First-principles data

CH3O on Rh(111) with 9.9 preadsorbed F atoms per nm², lateral cell area: 1.01 nm² by r2SCAN+rVV10//rev-vdW-DF2 (remark: the same calculation in rev-vdW-DF2 missed its lab check on clean surfaces; the slab's lower magnetic state isn't used) → E_form (ref. CH4(g), H2O(g), H2(g)) 0.60 eV, change in adsorption energy relative to the clean surface (positive = weaker binding) -0.19 eV
gas-phase dissociative electron attachment e⁻ + Sb(OH)(OiPr)2 → Sb(OiPr)2⁻ + OH by ωB97M-V//ωB97X-D3(BJ) (remark: not checked against measurements) → thermochemical threshold at 0 K 2.53 eV
beta-Si3N4 in P63/m, O on N's site next to interstitial O, on the N site with 3 Si neighbours at a mean 1.74 Å, net spin 1 μB at charge -2 and 0 μB at charge -3 by r2SCAN meta-GGA (remark: one charge is never the lowest (negative U); one vibration describes it poorly; such barriers missed their lab check, and real ones can be far lower) → classical e⁻ capture barrier (CCD curve crossing, q_initial = -2) 0.38 eV, nonradiative electron capture barrier in the Marcus approximation, charge state -2 before capture 0.10 eV, Eb (Marcus), hole capture, q = -3 0.85 eV
Ga-Zn-O in the amorphous phase (Ga:Zn at. ratio 1:2), O atom (bonded to 2 Ga and 1 Zn at 1.84 to 1.91 Å), pristine, quenched model 5 by LAK on r2SCAN geometries (remark: such values missed their lab check; a learned potential made the glass) → oxygen-17 quadrupolar coupling C_Q 4.30 MHz